DFT results

EAM (force field) predicts that intermetallic W6Ag (space group No. 148) has a volume of 16.3 Å³/atom.
TM predicts that ScGaAl2N4 (scandium gallium aluminum nitride) (space group No. 6) has a volume of 11.6 Å³/atom.
PET-OMat-S (machine-learned potential) predicts that a (110) slab of SnGe2 (tin germanide) (space group No. 74) (8.0 Å slab, dangling bonds saturated with H) has a surface energy relative to the bulk and H2 molecules of 0.306 J/m².
HSE06+D3(BJ) predicts that VSn2S6 (vanadium tin sulfide) (space group No. 148) has a density of states within about 0.2 eV of the Fermi level of 0.255 states/eV per atom.